According to PBE, tetragonal Ti2Cd (I4/mmm, no. 139) has a crystallographic density D_x of 6.23 g/cm3, a decomposition energy (negative if stable) of -35 meV atom⁻¹, a cohesive energy of 3.85 eV atom⁻¹ and a total density of states (TDOS) at E_F of 0.67 per eV per atom. As measured, KNbO3 (Amm2) has a density of 4.64 g/cm³ (rhombic). At the r2SCAN+rVV10 level, orthorhombic KNbO3 shows a crystallographic density D_x of 4.65 g/cm3 and a cohesive energy of 6.08 eV atom⁻¹. At the r2SCAN+rVV10 level, tetragonal LiYTe2 (I4_1/amd, no. 141) shows a crystallographic density D_x of 5.07 g/cm3, a decomposition energy (negative if stable) of 26 meV atom⁻¹ and a cohesive energy of 4.24 eV atom⁻¹. At the r2SCAN level, Li3AuTe2 (Ibam) shows a crystallographic density D_x of 5.72 g/cm3, a decomposition energy (negative if stable) of 92 meV atom⁻¹ and a cohesive energy of 2.94 eV atom⁻¹. At the r2SCAN+rVV10 level, hexagonal LaCd3P3 (P6_3/mmc, no. 194) shows a crystallographic density D_x of 5.61 g/cm3 and a cohesive energy of 3.35 eV atom⁻¹. At the r2SCAN level, tetragonal Hf3Ru2Au4 (I4/mmm, no. 139) shows a crystallographic density D_x of 16.07 g/cm3, a decomposition energy (negative if stable) of 108 meV atom⁻¹, a cohesive energy of 5.57 eV atom⁻¹ and a total density of states (TDOS) at E_F of 0.41 per eV per atom. According to r2SCAN, monoclinic WON (P2_1/c, no. 14) has a crystallographic density D_x of 10.59 g/cm3, a decomposition energy (negative if stable) of 61 meV atom⁻¹ and a cohesive energy of 6.48 eV atom⁻¹. At the r2SCAN+rVV10 level, Ti3As2S6 (R-3m) shows a crystallographic density D_x of 3.57 g/cm3, a decomposition energy (negative if stable) of 10 meV atom⁻¹, a cohesive energy of 4.81 eV atom⁻¹ and a total density of states (TDOS) at E_F of 0.12 per eV per atom.